DFT results

We ran RPBE on a lone W adatom on stepped Al(111) at the B step (triangular microfacet) (remark: the same calculation in r2SCAN+rVV10 missed its lab check on metal adatoms; the adatom is metastable, as it's lower once it enters or rearranges the surface; the adatom is partly embedded, or the surface buckles under it) and found that its adsorption energy at the base of the step, with respect to an isolated atom (negative means binding) is -5.306 eV.